Calculated properties

A neutral Mo vacancy in ZrMoN2 (space group P3m1, no. 156) (under -0.5% of biaxial strain in the (0001) plane (on the ordered crystal's own axes), 36-atom cell, from the pure elements) was studied in DFT (LDA) (remark: doubtful: it includes the strain energy of another functional's geometry), where its E_f equals 0.95 eV.
C-site B (site 2 of 3) in NbTi3C4 (space group Pmmm, no. 47) (6.25% B) was studied in DFT-PBE, where its DOS near EF (about ±0.4 eV) equals 0.241 states/eV per atom.
ordered Mg0.5Zn0.5In2O4 (space group F-43m, no. 216) was studied in DFT-PBEsol, where its total (electronic + ionic) dielectric constant equals 10.2.
Within MACE-MPA-0 (machine-learned potential), WMo2C3 (space group P-6m2) is found to have a G_VRH of 181.1 GPa, a modulus of elasticity (Hill average) of 473.0 GPa, a single-crystal elastic constant C11 of 640.1 GPa, a single-crystal elastic constant C12 of 248.5 GPa, a single-crystal elastic constant C13 of 268.7 GPa and a single-crystal elastic constant C33 of 832.9 GPa.
Within optB88-vdW, the (010) surface of ScGaAlN3 (space group Imm2) (6.6 Å film) (remark: doubtful: it includes the strain energy of another functional's geometry) is found to have a surface formation energy of 1.31 J/m2.
Within SevenNet-l3i5 (machine-learned potential), the (001) face of HfTi2N3 (space group Immm, no. 71) (4.6 Å film) is found to have a surface formation energy of 2.63 J/m2.
cubic SnO2 (space group Pa-3, no. 205) was studied in HSE03, where its calculated direct band gap equals 2.350 eV. As measured, SnO2 (rutile, P42/mnm) has a band gap of 3.5 eV.
Within GFN1-xTB (tight binding), ordered InAs0.75P0.25 (space group P-43m, no. 215) is found to have a G_VRH of 14.99 GPa, a modulus of elasticity (Hill average) of 41.32 GPa, an E_mix (ref. InAs and InP, both F-43m) of -18.67 meV per atom, a Poisson's ratio (Voigt–Reuss–Hill average) of 0.378, an empirical-model Hv of 2.264 GPa and a longitudinal wave speed cL in a polycrystal of 3.774 km s⁻¹.
Within DFT-PBE, the (010) face of SnGe2Te3 (space group Cm, no. 8) (6.5 Å film) is found to have an average nearest-neighbor distance of 2.767 angstrom, a film thickness (nucleus to nucleus) of 4.353 angstrom and a separation of the closest pair of atoms of 2.580 angstrom.
Within optB86b-vdW, the (010) face of PdNiGe2 (space group Pmn2_1, no. 31) (16.7 Å film) (remark: doubtful: it includes the strain energy of another functional's geometry) is found to have a surface formation energy of 1.70 J/m2.
The (001) face of rock-salt ZnO (10.7 Å film) was studied in DFT-PBEsol, where its surface formation energy equals 0.75 J/m2.
Within DFT-r2SCAN, a neutral In vacancy in InGa2P3 (space group I-4m2, no. 119) (30-atom cell) is found to have a calculated widest band gap in the vicinity of the Fermi level of 1.255 eV and a calculated electronic gap between occupied and empty levels of 0.000 eV.
Within SevenNet-l3i5 (machine-learned potential), a neutral Hg-on-Cd antisite (next to 3 S and 1 Se) in Cd2HgS2Se (space group P3m1) (24-atom cell, from the pure elements) is found to have an E_f of 0.97 eV.
Ru-site Fe (next to 4 Ni, 6 Ru and 4 Ti) in Ti4Ru5Ni (space group P4/mmm, no. 123) (20% Fe) was studied in DFT-PBEsol, where its a-axis lattice constant equals 3.040 angstrom, its lattice constant c equals 14.62 angstrom, its average bond length at the dopant site (14 nearest neighbors) equals 2.701 angstrom and its ΔV/V (per-atom volumes) equals -1.655 %.
Within r2SCAN+rVV10, Pb3MgNb2O9 (space group P-3m1, no. 164) is found to have a cell volume per atom of 13.0 Å^3/atom.
The (11-20) face of delafossite CuInO2 (10.1 Å film) was studied in DFT-HSE06, where its calculated direct band gap equals 1.377 eV.
Within r2SCAN+SOC, PdAu4Cu3Sn4 (space group C2/m, no. 12) is found to have a DOS near EF (about ±0.4 eV) of 0.330 states/eV per atom.
The (100) surface of ScYO3 (space group C2/m) (11.6 Å film) was studied in DFT (LDA), where its conduction band minimum below the vacuum level equals 2.51 eV.
Within rVV10, a neutral Te vacancy (site 3 of 5) in ordered MoSe0.75Te1.25 (space group Cm, no. 8) (24-atom cell, from the pure elements) is found to have an E_f of 2.57 eV.
NiAl (space group R-3m, no. 166) was studied in DFT-PBE, where its DOS near EF (about ±0.2 eV) equals 0.397 states/eV per atom and its average Fermi velocity equals 6.332 10⁵ m/s.
Within DFT-PBEsol, the (100) surface of LaLuO3 (space group P21/m) (11.9 Å film) is found to have a valence band maximum below the vacuum level of 5.27 eV.
Within PBE+D3(BJ), W2MoS3Se3 (space group Cm) is found to have an average interlayer distance d of 6.234 angstrom.
Within DFT-PBEsol, BaPbTiSnO6 (space group Pm, no. 6) is found to have a formation energy from the elements of -2.29 eV atom⁻¹.
Within PBE+D3(BJ), Au-site Zn in P-AuBr (1 in 16) is found to have a maximum site-projected spin moment of 0.191 μB.